DFT results

Within PBE, TaSiC2 (P63mc) (P3m1 atomic arrangement with 50% mixed pairs) is found to have an atomic volume of 12.5 A^3/atom.

Co4YSrC4 (F222) (-2% isotropic strain within the (001) plane) was studied in PET-OMat-S (machine-learned potential), where its atomic volume equals 11.4 A^3/atom.

Within PET-MAD-S 1.6 (machine-learned potential), Mg3F2Br4 (I4/mmm) is found to have an atomic volume of 25.4 A^3/atom.

wurtzite GaSb (P63mc) was studied in PBE, where its atomic volume equals 30.0 A^3/atom.

PbGaTi6 (P-6m2) (2 GPa) was studied in PET-MAD-S 1.6 (machine-learned potential), where its atomic volume equals 17.2 A^3/atom.

TaVN2 (P-6m2) was studied in LDA, where its atomic volume equals 9.4 A^3/atom.

TaScS2 (P-3m1) (+3% isotropic strain within the (11-20) plane) was studied in SevenNet-l3i5 (machine-learned potential), where its atomic volume equals 17.0 A^3/atom.

Within PBE, LaAsS3 (P21/m) is found to have an atomic volume of 23.1 A^3/atom.